{"formula": "one Ti atom on a free-standing trigonal-prismatic (1H) WS₂ monolayer with two adjacent S top-bottom pairs missing", "xc": "RPBE on r²SCAN+rVV10 geometries", "remark": "not checked against measurements; assumes that the spin changes freely; leaving the opening costs more", "permeation barrier across the sheet, referenced to the landing site [eV]": 3.05}